DFT results

We ran r2SCAN+rVV10 on the reaction SiH2(g) + Cl* → SiH2Cl* (insertion in a surface bond) at a surface Ge atom on Cl-passivated Ge(001)-(2×1) (2.56 nm² cell) (remark: a structure isn't fully relaxed) and found that its ZPE shift of the initial-state adsorption energy (before reaction) is 0.17 eV.
We ran r2SCAN+rVV10 on the etch step H2O2(g) → H2O (near the surface, with no covalent bond to it) + O (on the site's own Si and its neighbour Si), with the surface's Si-Si (the named bond) parted (the first reaction of H2O2 near the Si-Si chain bond of (*Si)(*SiH)2Si(OH)) on Si(110), with one H on each top Si atom (1.25 nm² cell) and found that its zero-point energy term in the adsorption energy of the pre-reaction complex is 0.05 eV and its zero-point term in the energy of reaction, referenced to the separated reactants is 0.05 eV.